First-principles data

- Ta2NbC3(10-10) (space group P-3m1), slab thickness = 5.4 Å: DFT (LDA) (remark: doubtful: it includes the strain energy of another functional's geometry) surface energy per unit area 3.8 J m-2
- YLuSe2F2(11-20) (space group R-3m), slab thickness = 4.0 Å: PET-MAD-S 1.6 (machine-learned potential) surface energy per unit area 0.5 J m-2
- CoFe(010) (space group P21/m), slab thickness = 4.0 Å: DFT-PBEsol (remark: doubtful: it includes the strain energy of another functional's geometry) surface energy per unit area 2.9 J m-2
- fluorite-type PtIn2(110), slab thickness = 6.8 Å: PET-OMAD-S (machine-learned potential) surface energy per unit area 1.0 J m-2
- InAlN2 (space group R3m), (11-20) surface, 5.0 Å film: PBEsol+D3 (remark: doubtful: it includes the strain energy of another functional's geometry) surface energy per unit area 2.0 J m-2
- Ca2NH (space group P-3m1), (10-10) surface, 9.0 Å film: DFT (LDA) (remark: doubtful: it includes the strain energy of another functional's geometry) surface energy per unit area 0.9 J m-2
- SrPd2Ge2(100) (space group I4/mmm), slab thickness = 4.4 Å: DFT-r2SCAN surface energy per unit area 1.0 J m-2
- rutile TiO2 (space group P42/mnm), (100) surface, 13.9 Å film: SevenNet-l3i5 (machine-learned potential) surface energy per unit area 0.6 J m-2; vs lab value: TiO2 (rutile, P42/mnm): mean surface energy 2.2 J/m² (surface enthalpy)
- TiSiC2 (space group R3m), (11-20) surface, 7.9 Å film: DFT (LDA) (remark: doubtful: it includes the strain energy of another functional's geometry) surface energy per unit area 2.4 J m-2
- InGaN2(010) (space group Cm), slab thickness = 5.0 Å: PW91 (remark: doubtful: it includes the strain energy of another functional's geometry) surface energy per unit area 1.5 J m-2
- AlB2N3 (space group Cm), (010) surface, 4.0 Å film: PET-MAD-S 1.6 (machine-learned potential) surface energy per unit area 2.2 J m-2
- monoclinic silver telluride(010), slab thickness = 8.8 Å: DFT (LDA) (remark: doubtful: it includes the strain energy of another functional's geometry) surface energy per unit area 0.4 J m-2
- L12 TiPt3(111), slab thickness = 9.0 Å: DFT (LDA) (remark: doubtful: it includes the strain energy of another functional's geometry) surface energy per unit area 2.2 J m-2
- C16 Zr2Ni(101) (space group I4/mcm), slab thickness = 8.2 Å: EAM (force field) surface energy per unit area 1.9 J m-2
- WSiC2(010) (space group Pmn21), slab thickness = 19.9 Å: DFT-r2SCAN (remark: doubtful: it includes the strain energy of another functional's geometry) surface energy per unit area 2.8 J m-2
- HgSbTe2(11-20) (space group P-6m2), slab thickness = 7.7 Å: DFT-PBE (remark: doubtful) surface energy per unit area 0.1 J m-2